DFT results

When Pt5Cu(100) (space group C2/m) (5.8-Å-thick slab) is calculated with DFT (PBEsol) (remark: doubtful), the D(E) averaged from about 0.2 eV below to about 0.2 eV above E_F is 1.481 states/eV per atom.
When ZrCr2Al4(101) (space group I4/mmm) (11.8-Å-thick slab) is calculated with r²SCAN-L, the D(E) averaged from about 0.2 eV below to about 0.2 eV above E_F is 0.662 states/eV per atom.
When the (100) surface of YRu2GeSi (space group I4mm) (8.3 Å film) is calculated with HSE06 hybrid DFT, the D(E) averaged from about 0.2 eV below to about 0.2 eV above E_F is 0.491 states/eV per atom.
When a (101) film of CrAl4 (about 12 Å thick ({215} on the underlying tetragonal axes), with In for the outermost Al) is calculated with HSE06 hybrid DFT, the D(E) averaged from about 0.2 eV below to about 0.2 eV above E_F is 0.333 states/eV per atom, the spin polarisation of the electronic states near the Fermi level is -23.80 % and the largest local magnetic moment (spin contribution) is 3.549 μB.
We ran r²SCAN+D3(BJ)-ATM on the (101) surface of Si4C (space group I41/amd) (10.4 Å film) and found that its D(E) averaged from about 0.2 eV below to about 0.2 eV above E_F is 0.255 states/eV per atom.
When Ni2In2Bi(11-20) (space group P3m1) (8.8-Å-thick slab) is calculated with HSE06 hybrid DFT, the D(E) averaged from about 0.2 eV below to about 0.2 eV above E_F is 0.357 states/eV per atom.
We ran r²SCAN+rVV10 on the (010) surface of TiTaW2 (space group Imm2) (6.8 Å film) and found that its D(E) averaged from about 0.2 eV below to about 0.2 eV above E_F is 1.088 states/eV per atom.
When Nb8Pd(001) (space group Fmmm) (6.9-Å-thick slab) is calculated with HSE06 hybrid DFT, the D(E) averaged from about 0.2 eV below to about 0.2 eV above E_F is 1.014 states/eV per atom.
When Ag7Cu3(110) (space group P4mm) (4.0-Å-thick slab) is calculated with DFT (PBEsol), the D(E) averaged from about 0.2 eV below to about 0.2 eV above E_F is 0.337 states/eV per atom.
We ran DFT (PBEsol) on Nb4WSi3(101) (space group I4/mcm) (4.5-Å-thick slab) and found that its D(E) averaged from about 0.2 eV below to about 0.2 eV above E_F is 0.702 states/eV per atom.
When Ti2NbSi6(001) (space group C222) (19.7-Å-thick slab) is calculated with rev-vdW-DF2, the D(E) averaged from about 0.2 eV below to about 0.2 eV above E_F is 0.453 states/eV per atom.
When the (0001) surface of Pt7Pd2 (space group P-31m) (6.8 Å film) is calculated with r2SCAN meta-GGA, the D(E) averaged from about 0.2 eV below to about 0.2 eV above E_F is 2.274 states/eV per atom.
When Y4Ga2O (space group I4/mmm) is calculated with r2SCAN meta-GGA, the D(E) averaged from about 0.2 eV below to about 0.2 eV above E_F is 0.334 states/eV per atom.
When Y5Ag (space group P4/mmm) is calculated with r2SCAN meta-GGA, the D(E) averaged from about 0.2 eV below to about 0.2 eV above E_F is 1.512 states/eV per atom.
When Ir3Zn7(010) (space group C2/m) (7.7-Å-thick slab) is calculated with optB88-vdW, the D(E) averaged from about 0.2 eV below to about 0.2 eV above E_F is 0.377 states/eV per atom.
When Sc3CoAl3Sn2(10-10) (space group P-62m) (18.0-Å-thick slab) is calculated with vdW-DF3-opt1, the D(E) averaged from about 0.2 eV below to about 0.2 eV above E_F is 0.422 states/eV per atom.
We ran vdW-DF on a slab cut parallel to the (010) plane of Y2CuTe (slab thickness of about 11 Å, indexed in the ordered cell, Te atoms nearest the surface replaced with S) and found that its D(E) averaged from about 0.2 eV below to about 0.2 eV above E_F is 0.884 states/eV per atom.
We ran DFT (PBEsol) on Sc5MnCu4(110) (space group P4/mmm) (4.5-Å-thick slab) and found that its D(E) averaged from about 0.2 eV below to about 0.2 eV above E_F is 1.026 states/eV per atom, its spin polarisation of the electronic states near the Fermi level is -4.78 % and its largest local magnetic moment (spin contribution) is 2.416 μB.
When Mg2La3In4(001) (space group C2/m) (17.2-Å-thick slab) is calculated with HSE06 hybrid DFT, the D(E) averaged from about 0.2 eV below to about 0.2 eV above E_F is 0.517 states/eV per atom.
We ran DFT-LDA on BiIn2SbTe6 (space group Pm) and found that its D(E) averaged from about 0.2 eV below to about 0.2 eV above E_F is 0.088 states/eV per atom.
We ran r²SCAN+rVV10 on the (110) surface of Zr3Fe2Rh (space group P4/mmm) (9.0 Å film) and found that its D(E) averaged from about 0.2 eV below to about 0.2 eV above E_F is 0.823 states/eV per atom, its spin polarisation of the electronic states near the Fermi level is -39.63 % and its largest local magnetic moment (spin contribution) is 2.493 μB.
When Y2ZnAl(110) (space group Fm-3m) (12.6-Å-thick slab) is calculated with HISS, the D(E) averaged from about 0.2 eV below to about 0.2 eV above E_F is 0.746 states/eV per atom.
When Pd3Ag(111) (space group Pm-3m) (6.8-Å-thick slab) is calculated with r²SCAN+SOC (remark: doubtful), the D(E) averaged from about 0.2 eV below to about 0.2 eV above E_F is 1.324 states/eV per atom.
When the (001) surface of LaZnGa3 (space group P21/m) (17.1 Å film) is calculated with HSE06 hybrid DFT, the D(E) averaged from about 0.2 eV below to about 0.2 eV above E_F is 0.296 states/eV per atom.
We ran r²SCAN-L on Ti5Ta(10-10) (space group P-62m) (8.7-Å-thick slab) (remark: doubtful: the cells may differ in a second way, such as a distortion that only some of them made, so their differences needn't come from the stated change) and found that its D(E) averaged from about 0.2 eV below to about 0.2 eV above E_F is 1.671 states/eV per atom.
When Y2Sc2CSb2(100) (space group I4/mmm) (11.1-Å-thick slab) is calculated with r2SCAN meta-GGA, the D(E) averaged from about 0.2 eV below to about 0.2 eV above E_F is 0.845 states/eV per atom.
We ran DFT (PBEsol) on the (11-20) surface of Sr2NiCuP2 (space group P-6m2) (7.9 Å film) and found that its D(E) averaged from about 0.2 eV below to about 0.2 eV above E_F is 0.626 states/eV per atom.
We ran HSE06 hybrid DFT on NiAl2 (space group I4/mmm) and found that its D(E) averaged from about 0.2 eV below to about 0.2 eV above E_F is 0.311 states/eV per atom.
We ran r²SCAN+SOC on Y3RhPd2InSn2 (space group Amm2) and found that its D(E) averaged from about 0.2 eV below to about 0.2 eV above E_F is 0.482 states/eV per atom.
When Co2PdAl3 (space group P4/mmm) is calculated with r²SCAN+rVV10, the D(E) averaged from about 0.2 eV below to about 0.2 eV above E_F is 0.294 states/eV per atom.
We ran DFT (PBEsol) on the (010) surface of Ca2GaAl2 (space group C2/m) (6.7 Å film) and found that its D(E) averaged from about 0.2 eV below to about 0.2 eV above E_F is 0.480 states/eV per atom.
When PdNiCu2(11-20) (space group R-3m) (3.9-Å-thick slab) is calculated with DFT (PBEsol), the D(E) averaged from about 0.2 eV below to about 0.2 eV above E_F is 0.984 states/eV per atom, the spin polarisation of the electronic states near the Fermi level is -41.22 % and the largest local magnetic moment (spin contribution) is 0.635 μB.